Within PBEsol + Boltzmann transport, melt-quenched Al2O3 thin film on CsCl-type ScAl(110) (film areal density 51×10¹⁴ cm⁻², averaged over 2 structural models, A = 128 Å²) (remark: the same calculation in r2SCAN missed its lab check on pure metals; a learned potential made the layer; the bare face reconstructs in this cell) is found to have a diffuseness 1 - p of electron scattering (share of drift momentum lost, 0 if specular) of 0.447, an added resistivity times thickness per surface of a thick film (averaged over current directions) of 16.95 μΩ cm nm, an added resistivity times thickness per surface of a thick film (current along [001]) of 16.77 μΩ cm nm and an added resistivity times thickness per surface of a thick film (current along [1-10]) of 17.13 μΩ cm nm. Within HSE06, an Ir interstitial defect in alpha-Al2O3 (spin-polarized, total moment 1 μB at charge state +2 and 0 μB at charge state +1) (remark: such values missed their lab check) is found to have a relaxation energy (charge +2, from the geometry of charge +1) of 1.92 eV, a Huang Rhys factor (charge +2, from the geometry of charge +1) of 64, an effective phonon energy (charge +2, along the +2/+1 configuration coordinate) of 26 meV, a relaxation energy (charge +1, from the geometry of charge +2) of 1.93 eV, a Huang Rhys factor (charge +1, from the geometry of charge +2) of 57 and an effective phonon energy (charge +1, along the +2/+1 configuration coordinate) of 29 meV. the gas-phase dissociative electron attachment e⁻ + GeClBr → GeBr⁻ + Cl was studied in B2GP-PLYP-D3(BJ)//ωB97X-D3(BJ) (remark: not checked against measurements), where its thermochemical threshold energy at 0 K equals 2.67 eV. Within LAK on r2SCAN geometries, an O atom (bonded to 1 Ga and 3 Zn at 1.92 to 2.02 Å) in amorphous multicomponent oxide with In, Ga and Zn cations in a mole ratio of 3:1:2 (defect-free, melt-quenched sample 3) (remark: such values missed their lab check; a learned potential made the glass) is found to have a quadrupole coupling C_Q of ¹⁷O of 0.78 MHz. Within HSE06, S-substitutional I in freestanding ML 1T-SnS2 (remark: such sites, shapes and spins missed their lab check) is found to have a net spin moment (charge +1) of 0.0 μB, a distance from the I atom to its nearest neighbour, Sn (charge +1) of 3.08 Å, a Bader charge of the I atom (charge +1) of -0.40 e, a net spin moment (charge 0) of 1 μB, a distance from the I atom to its nearest neighbour, Sn (charge 0) of 3.07 Å and a Bader charge of the I atom (charge 0) of -0.41 e. a near-interfacial As DB site (backed by one In and two Ga) with hydrogen added to it in the Al2O3/In0.5Ga0.5As(110) heterostructure (0.6 Å below interface 1 on the In0.5Ga0.5As side, top Al2O3/In0.5Ga0.5As(110) interface) was studied in HSE06 (remark: one site in one model; the defect moves or rebonds away from this site; a lower structure may be missing; not checked against measurements), where its passivation reaction energy (negative if exothermic) exchanging atoms with H2 molecules (Fermi level at mid-gap of In0.5Ga0.5As) equals 0.38 eV. Within r²SCAN, a Zn atom (neighbours O at 1.86, 1.92 and 1.96 Å; H at 1.77 Å; nearest metal Zn at 3.06 Å; 1.77 Å from the defect) at interstitial H (charge 0; as H on metal; nearest metals Zn at 1.8 Å, Zn at 1.9 Å, Zn at 3.0 Å, Ga at 3.2 Å and Zn at 3.3 Å) in amorphous Ga-Zn-O with Ga:Zn = 1:1 (remark: a learned potential made the glass; the structure isn't a minimum in HSE06; the isotropic part lacks core polarization; this form is never the stable one in HSE06) is found to have an isotropic ⁶⁷Zn hyperfine coupling of -38.1 MHz, a principal ⁶⁷Zn hyperfine value (smallest in size) of -16.6 MHz, a principal ⁶⁷Zn hyperfine value (middle in size) of -44.5 MHz and a principal ⁶⁷Zn hyperfine value (largest in size) of -53.3 MHz. A C atom (in C5HF6O2; bonded to H and 2 C) of reacted hexafluoroacetylacetone (enol) (split into C5HF6O2 (on Hf) and H (on O)) on clean monoclinic HfO2(-111) surface (θ = 0.76 nm⁻²) was studied in PBEsol ΔSCF on r2SCAN+rVV10 geometries (remark: its lab check passed, but had no case like this; other products may be lower), where its core-level C 1s binding energy (from the vacuum level of the adsorbate-free surface, calibrated to one measured line) equals 290.34 eV.